Calculated properties

| crystal | symmetry | case | functional | computed smallest direct gap [eV] |
|---|---|---|---|---|
| Y<sub>3</sub>AlTe<sub>6</sub> | R-3 | at a pressure of 1 GPa | GW (G0W0@HSE06) | 2.022 |
| ordered Ga<sub>0.4</sub>Al<sub>0.3</sub>In<sub>0.3</sub>P<sub>0.4</sub>Sb<sub>0.6</sub> | Cm | - | HSE06 | 0.642 |
| SnSSe | P6<sub>3</sub>mc | - | r2SCAN | 1.373 |
| ordered AgCd<sub>0.5</sub>Zn<sub>1.5</sub>GaS<sub>4</sub> | P1 | at a pressure of 2 GPa | revTPSS | 1.683 |
| xenon(IV) fluoride | I4/m | [001]–[110] shear strain: +4.5% | DD-r²SCANH | 8.013 |
| zirconium orthogermanate | P4/nbm | - | DSH | 6.628 |
| potassium hexaiodotellurate(IV) | I4/m | - | mBJ+SOC | 2.008 |
| BaGa2Se4 | Cccm | - | HSE06 | 2.993 |